First-principles data

Within GGA-PBEsol, Cd2MgSr2 in Immm, No. 71 (wavelength: 350, thickness: 10) is found to have a yellowness b* of 11, a chroma C* of 12, a share of sunlight that a flat surface absorbs of 27 %, a transmittance of daylight through a film 10 nm thick of 55 %, a width of the hyperbolic range of photon energy of 0.00 eV and a contrast of the reflectance between polarisations at 350 nm of 4 points. Within GGA-PBEsol, Mg2TiPd3 in P-3m1 (wavelength: 633, thickness: 10) is found to have a yellowness b* of 11, a chroma C* of 11, a share of sunlight that a flat surface absorbs of 38 %, a transmittance of daylight through a film 10 nm thick of 32 %, a width of the hyperbolic range of photon energy of 0.00 eV and a contrast of the reflectance between polarisations at 633 nm of 1 points. Within GGA-PBEsol, Fe2LuSi2 in I4/mmm, No. 139 (wavelength: 633, thickness: 10) is found to have a yellowness b* of 0.00, a chroma C* of 2, a share of sunlight that a flat surface absorbs of 47 %, a transmittance of daylight through a film 10 nm thick of 34 %, a width of the hyperbolic range of photon energy of 0.00 eV and a contrast of the reflectance between polarisations at 633 nm of 25 points. Zn2Ni2Ca in I4/mmm, No. 139 (wavelength: 633, thickness: 10) was studied in GGA-PBEsol, where its yellowness b* equals 2, its chroma C* equals 3, its share of sunlight that a flat surface absorbs equals 35 %, its transmittance of daylight through a film 10 nm thick equals 25 %, its width of the hyperbolic range of photon energy equals 0.00 eV and its contrast of the reflectance between polarisations at 633 nm equals 1 points. Within GGA-PBEsol, GaPdLi2 in F-43m, No. 216 (wavelength: 633, thickness: 10) is found to have a yellowness b* of 24, a chroma C* of 25, a share of sunlight that a flat surface absorbs of 18 %, a transmittance of daylight through a film 10 nm thick of 56 %, a width of the hyperbolic range of photon energy of 0.00 eV and a contrast of the reflectance between polarisations at 633 nm of 0 points. Li2Pt2ZnGe2 in Pmm2 (wavelength: 633, thickness: 10) was studied in GGA-PBEsol, where its yellowness b* equals 33, its chroma C* equals 34, its share of sunlight that a flat surface absorbs equals 27 %, its transmittance of daylight through a film 10 nm thick equals 57 %, its width of the hyperbolic range of photon energy equals 0.00 eV and its contrast of the reflectance between polarisations at 633 nm equals 4 points. Sn5AgSb3P in R3m, No. 160 (wavelength: 633, thickness: 10) was studied in r²SCAN, where its yellowness b* equals 0.00, its chroma C* equals 1, its share of sunlight that a flat surface absorbs equals 21 %, its transmittance of daylight through a film 10 nm thick equals 12 %, its width of the hyperbolic range of photon energy equals 0.00 eV and its contrast of the reflectance between polarisations at 633 nm equals 1 points. Within GGA-PBE, half-Heusler AuLiSb (wavelength: 633, thickness: 10) is found to have a yellowness b* of 17, a chroma C* of 35, a share of sunlight that a flat surface absorbs of 40 %, a share of daylight that a film 10 nm thick passes of 71 % and a width of the hyperbolic range of photon energy of 0.00 eV. CsCl-type CaHg in Pm-3m (wavelength: 633, thickness: 10) was studied in GGA-PBEsol, where its yellowness b* equals 3, its chroma C* equals 4, its share of sunlight that a flat surface absorbs equals 27 %, its transmittance of daylight through a film 10 nm thick equals 44 %, its width of the hyperbolic range of photon energy equals 0.00 eV and its contrast of the reflectance between polarisations at 633 nm equals 0 points. Within r²SCAN, OsCa2SiI in R3m, No. 160 (wavelength: 633, thickness: 10) is found to have a yellowness b* of -1, a chroma C* of 5, a share of sunlight that a flat surface absorbs of 58 %, a transmittance of daylight through a film 10 nm thick of 45 %, a width of the hyperbolic range of photon energy of 0.84 eV and a contrast of the reflectance between polarisations at 633 nm of 16 points. BaN2 in C2/c (wavelength: 633, thickness: 10) was studied in r²SCAN+rVV10, where its yellowness b* equals 20, its chroma C* equals 21, its share of sunlight that a flat surface absorbs equals 39 %, its transmittance of daylight through a film 10 nm thick equals 90 %, its width of the hyperbolic range of photon energy equals 1.20 eV and its contrast of the reflectance between polarisations at 633 nm equals 85 points. GaPd2Li5 in P-4m2, No. 115 (wavelength: 633, thickness: 10) was studied in GGA-PBEsol, where its yellowness b* equals 10, its chroma C* equals 10, its share of sunlight that a flat surface absorbs equals 26 %, its transmittance of daylight through a film 10 nm thick equals 43 %, its width of the hyperbolic range of photon energy equals 0.00 eV and its contrast of the reflectance between polarisations at 633 nm equals 1 points. ZrHg4Cl5 in Cmmm, No. 65 (wavelength: 633, thickness: 10) was studied in r²SCAN+rVV10, where its yellowness b* equals 13, its chroma C* equals 14, its share of sunlight that a flat surface absorbs equals 59 %, its transmittance of daylight through a film 10 nm thick equals 81 %, its width of the hyperbolic range of photon energy equals 2.48 eV and its contrast of the reflectance between polarisations at 633 nm equals 73 points. AlMoB MAB phase in Cmcm, No. 63 (wavelength: 250, thickness: 10) was studied in GGA-PBEsol, where its yellowness b* equals -4, its chroma C* equals 4, its share of sunlight that a flat surface absorbs equals 51 %, its transmittance of daylight through a film 10 nm thick equals 21 %, its width of the hyperbolic range of photon energy equals 0.00 eV and its contrast of the reflectance between polarisations at 250 nm equals 4 points. Sn2Zn17PbS17 in P3m1, No. 156 (wavelength: 555, thickness: 200) was studied in r²SCAN, where its yellowness b* equals -3, its chroma C* equals 5, its share of sunlight that a flat surface absorbs equals 76 %, its transmittance of daylight through a film 200 nm thick equals 8 %, its width of the hyperbolic range of photon energy equals 0.49 eV and its contrast of the reflectance between polarisations at 555 nm equals 13 points. Pd3IrTe4 in P-3m1 (wavelength: 633, thickness: 10) was studied in r²SCAN, where its yellowness b* equals 8, its chroma C* equals 8, its share of sunlight that a flat surface absorbs equals 33 %, its transmittance of daylight through a film 10 nm thick equals 34 %, its width of the hyperbolic range of photon energy equals 0.00 eV and its contrast of the reflectance between polarisations at 633 nm equals 7 points.